When Zr6CoAs2 [P-62m] (compare: mixture) is calculated with PBEsol against the same mixture relaxed again, the energy in PBEsol above the mixture of its competing phases is -33 meV per atom.

We ran PBEsol against the same mixture relaxed again on BaIn<sub>2</sub>Sb<sub>4</sub> [Pnma, orthorhombic] (compare: mixture) and found that its energy in PBEsol above the mixture of its competing phases is -5 meV per atom.

When Hf<sub>5</sub>NiSn<sub>3</sub> [P6<sub>3</sub>/mcm, hexagonal] (compare: mixture) is calculated with PBEsol against the same mixture relaxed again, the energy in PBEsol above the mixture of its competing phases is 23 meV per atom.

We ran PBEsol against the same mixture relaxed again on Ba<sub>3</sub>Ga<sub>3</sub>N<sub>5</sub> [C2/c, monoclinic] (compare: mixture) and found that its energy in PBEsol above the mixture of its competing phases is 10 meV per atom.

When GaZr<sub>4</sub>N<sub>3</sub> [P6<sub>3</sub>/mmc, hexagonal] (compare: mixture) is calculated with PBEsol against the same mixture relaxed again, the energy in PBEsol above the mixture of its competing phases is 7 meV per atom.

We ran PBEsol against the same mixture relaxed again on ZrIrZn [Cmcm] (compare: mixture) and found that its energy in PBEsol above the mixture of its competing phases is -107 meV per atom.

When Ag<sub>17</sub>In<sub>9</sub> [Cm, monoclinic] (compare: mixture) is calculated with PBEsol against the same mixture relaxed again, the energy in PBEsol above the mixture of its competing phases is -2 meV per atom.

When CuSn<sub>2</sub>Sb<sub>3</sub> [Cc, monoclinic] (compare: mixture) is calculated with PBEsol against the same mixture relaxed again, the energy in PBEsol above the mixture of its competing phases is 82 meV per atom.

We ran PBEsol against the same mixture relaxed again on C49 hafnium disilicide [Cmcm, orthorhombic] (compare: mixture) and found that its energy in PBEsol above the mixture of its competing phases is -63 meV per atom.

When τ-boride Ti<sub>3</sub>Co<sub>20</sub>B<sub>6</sub> (compare: mixture) is calculated with PBEsol against the same mixture relaxed again, the energy in PBEsol above the mixture of its competing phases is -41 meV per atom.

When Pr<sub>2</sub>CoAl<sub>4</sub>Si<sub>2</sub> [I4/mmm, tetragonal] (compare: mixture) is calculated with PBEsol against the same mixture relaxed again, the energy in PBEsol above the mixture of its competing phases is 20 meV per atom.

When ZrTaN [P4/nmm] (compare: mixture) is calculated with PBEsol against the same mixture relaxed again, the energy in PBEsol above the mixture of its competing phases is 28 meV per atom.

When MoCoB [Pnma, orthorhombic] (compare: mixture) is calculated with PBEsol against the same mixture relaxed again, the energy in PBEsol above the mixture of its competing phases is -46 meV per atom.

We ran PBEsol against the same mixture relaxed again on Zr2V2C3 [C2/m] (compare: mixture) and found that its energy in PBEsol above the mixture of its competing phases is -8 meV per atom.